crystal, symmetry, system, theory, remark, result
beta-gallium sesquioxide, -, Zn replacing Ga complexed with Zn replacing Ga (Zn_Ga–Zn_Ga), HSE, the host may rearrange around Zn_Ga–Zn_Ga(+1), magnetic moment (q = +1) 1 μ_B
hafnon (hafnium(IV) silicate), -, Al replacing Si complexed with Y replacing Hf (Al_Si–Y_Hf), HSE, -, magnetic moment (q = -1) 1 μ_B; magnetic moment (q = -2) 0 μ_B
corundum (aluminum(III) oxide), -, C replacing Al complexed with an O vacancy defect (C_Al–v_O), HSE, C_Al–v_O(-4) can rearrange into a lower defect; C_Al–v_O(-4) may not be converged; C_Al–v_O can rearrange into a lower defect; the host may rearrange around C_Al–v_O(-4), magnetic moment (q = -4) 1 μ_B
HfZrO4, Pc, "W on Hf's site next to a vacancy of Hf, an ordered alloy", HSE, the host may rearrange around W_Hf–v_Hf(+1); W_Hf–v_Hf can rearrange into a lower defect; a level of W_Hf–v_Hf may be missing, magnetic moment (q = +1) 1 μ_B
disilicon dinitride oxide, "Cmc2_1, #36", O-on-N antisite defect complexed with an O-on-N antisite defect (O_N–O_N), HSE, -, magnetic moment (q = +2) 0 μ_B; magnetic moment (q = -2) 0 μ_B
wurtzite gallium mononitride, "P6_3mc, #186", C replacing Ga complexed with S replacing N (C_Ga–S_N), HSE, the host may rearrange around C_Ga–S_N(0), magnetic moment (q = 0) 0 μ_B
cubic Y2O3, Ia-3, F on O's site next to Hf on Y's site, HSE, -, magnetic moment (q = +2) 0 μ_B; magnetic moment (q = 0) 0 μ_B; magnetic moment (q = -1) 1 μ_B; magnetic moment (q = -2) 2 μ_B
c-diindium trioxide, -, Mo replacing In complexed with an In vacancy defect (Mo_In–v_In), HSE, the host may rearrange around Mo_In–v_In(+3), magnetic moment (q = +3) 1 μ_B